Calculated properties

- monoclinic HfO₂ [P2₁/c], Br substituting for O, charge +2, spin 1/2, on the O site with 3 Hf at a mean 2.08 Å, about C1 symmetry, nucleus: Hf with 7 O at 2.04 to 2.30 Å, 2.12 Å from the atom with the most spin: DD-PBE0 on HSE06 geometries (remark: this charge is never the stable one; the isotropic part lacks core polarization) ¹⁷⁷Hf Fermi contact hyperfine interaction -14.6 MHz, axial part (A∥ − A_iso)/2 of the ¹⁷⁷Hf hyperfine tensor -0.60 MHz